Computed values

Crystal  Symmetry  Case  Theory  Remark  Result
ordered W₀.₃₇₅Mo₀.₆₂₅  C2, No. 5  +2.4% biaxial strain in the (001) plane  PBEsol  -  average DOS within approximately ±0.2 eV of the Fermi level 0.577 states/eV per atom; average in-plane stress (tensile positive) 10.84 GPa
CdHgZnS₃ (cadmium mercury zinc sulfide)  P3m1, No. 156  +2% biaxial strain in the (0001) plane, other dimensions held  PET-MAD-S 1.6 (machine-learned potential)  -  min. optical phonon freq. at Γ (imag. as negative) 30.36 cm^-1
HfPtS₄ (hafnium platinum sulfide)  P2/m, No. 10  +1% uniaxial strain along [100]  PBE+D3(BJ)  -  strain energy per atom 0.160 meV atom⁻¹; uniaxial normal stress (compression negative) 0.357 GPa
Ni5Au2  C2/m  -1% biaxial strain in the (001) plane  PBE  -  distance from Ni to its farthest first-shell neighbor 2.740 angstrom; perpendicular strain ε⊥ along the (001) normal 1.254 %
F₃O₄PSn₃  R3, No. 146  +1% biaxial strain in the (0001) plane  PBE  -  electron effective mass 0.86 m_0
ordered CdS₀.₅Se₀.₅  P3m1, No. 156  -  MACE-MPA-0 (machine-learned potential)  -  ΔHf -0.64 eV atom⁻¹
B8 barium oxide  -  -1% biaxial strain in the (0001) plane  PBE  -  strain energy per atom 2.315 meV atom⁻¹; average in-plane stress (tensile positive) -1.601 GPa
ordered MgZr₀.₅Ti₀.₅O₃  Amm2, No. 38  -  rSCAN  doubtful: it includes the strain energy of another functional's geometry  ΔHf -3.06 eV atom⁻¹